Calculated properties

1. Ca3CoScO6 [No. 167], holes: r2SCAN+U + spin-orbit coupling (PF/τ)_max (300 K) 6.5 ×10¹⁰ W/(m K² s), (PF/τ)_max (600 K) 14 ×10¹⁰ W/(m K² s), (PF/τ)_max (900 K) 17 ×10¹⁰ W/(m K² s)
2. Pr2Sn2O7 pyrochlore, at 300 kelvin: r2SCAN meta-GGA 50% thermal conductivity accumulation frequency 52 cm^-1, 90% thermal conductivity accumulation frequency 172 cm^-1